DFT results

Q: What does r²SCAN+rVV10 give for the (010) surface of Tl2PdSe2 (space group Pbam) (ending in Tl over Se)?
A: The outward relaxation of surface Tl atoms relative to the slab center is -0.12 Å.

Q: What does DFT-r2SCAN give for the (001) surface plane of Sr3Rh8B6 (space group No. 69) (terminated by half a layer of Rh, with Sr beneath)?
A: The outward relaxation of surface Rh atoms relative to the slab center is -0.14 Å.